First-principles data

- Zn2AlO2N [Pca21], wavelength: 405, thickness: 400, diameter: 20, bias: 0.8, gap: HSE06, bands: semilocal: a photodiode's simulation (drift-diffusion, with HSE06's gap and AMSET on r2SCAN's bands) quantum efficiency at 405 nm 0.00 %, bandwidth-efficiency product 0.00 GHz